First-principles data

Compound; Symmetry; System; Method; Volume [Å³/atom]
Ag10InSn; C2/m; -; r2SCAN+SOC; 18
LiScSn2O6; R3, #146; uniaxial strain ε = +2.4% along [0001]; r2SCAN; 12
Ge4SSeTe2; R3m, #160; under biaxial strain of -0.5% in the (0001) plane; HSE12s; 25
Co2Pt; P-3m1, #164; -; SOGGA11; 13